r2SCAN meta-GGA predicts that LaAg3Zn (space group I4mm) has a bare plasma frequency ω_pl of 4.36 eV, a Fermi velocity v_F (rms) of 5.31 ×10⁵ m/s, a λ × ρ_0 of 14.6 ×10⁻¹⁶ Ω m², a ħω_p,min of 4.22 eV, a Drude plasma energy (maximum over directions) of 4.63 eV and a figure of merit ρλ along the optimal transport axis of 14.0 ×10⁻¹⁶ Ω m².
r2SCAN meta-GGA predicts that La2Ir (space group Pnma) has a bare plasma frequency ω_pl of 2.84 eV, a Fermi velocity v_F (rms) of 3.22 ×10⁵ m/s, a λ × ρ_0 of 21.2 ×10⁻¹⁶ Ω m², a ħω_p,min of 2.49 eV, a Drude plasma energy (maximum over directions) of 3.41 eV and a figure of merit ρλ along the optimal transport axis of 14.5 ×10⁻¹⁶ Ω m².